With r2SCAN+rVV10, we obtain for C18H15N3O [P-1] a 2p orbital population per C atom (occupied states) of 2.8, a C 2p-band center vs. VBM (occupied states) of -5.34 eV, a 1s orbital population per H atom (occupied states) of 0.7, a H 1s-band center vs. VBM (occupied states) of -6.46 eV, a 2p orbital population per O atom (occupied states) of 4.6 and an O 2p-band center vs. VBM (occupied states) of -3.85 eV.
Calculations on Ti6VMn2 [C2/m] with DFT-r2SCAN yield a magnitude of e²qQ/h at the Mn site of 5.26 MHz and a highest Mn NQR frequency of 1.53 MHz.
Calculations on La4P3 [I-43d] with r2SCAN+rVV10 yield a ħω_p (intraband, unscreened) of 2.30 eV, a lowest plasmon energy of 14.11 eV, an αs (opaque sample) of 56 %, a T_vis of a 10 nm film of 52 % and an average interband ε₂ between 800 and 2500 nm of 20.
Calculations on MgRuCuGa [F-43m] with DFT-r2SCAN yield a 4p orbital population per Ga atom (occupied states) of 2.7 and a Ga 4p-band center vs. EF (occupied states) of -3.86 eV.
Calculations on Ti6P2N [C2/m] with DFT-r2SCAN yield a Vzz(P) of 1.89 ×10²¹ V/m², a P quadrupolar asymmetry parameter ηQ of 0.44, a Vzz(N) of 1.21 ×10²¹ V/m², a N quadrupolar asymmetry parameter ηQ of 0.66, a magnitude of e²qQ/h at the N site of 0.599 MHz and a highest N NQR frequency of 0.547 MHz.
With DFT-r2SCAN, we obtain for CuPO4 [P21/c] a Vzz(P) of -0.65 ×10²¹ V/m² and a P quadrupolar asymmetry parameter ηQ of 0.41.
With DFT-r2SCAN, we obtain for Sc2MgGa [Fm-3m] a nearest-neighbour bond length d(Sc–Ga) of 2.97 Å and a nearest-neighbour bond length d(Sc–Mg) of 2.97 Å.
Calculations on La2Y [Immm] with DFT-r2SCAN yield a 5d orbital population per La atom (occupied states) of 2.5, a La 5d-band center vs. EF (occupied states) of -0.92 eV, a 4f orbital population per La atom (occupied states) of 0.1, a La 4f-band center vs. EF (occupied states) of -0.56 eV, a 4d orbital population per Y atom (occupied states) of 1.8 and an Y 4d-band center vs. EF (occupied states) of -0.81 eV.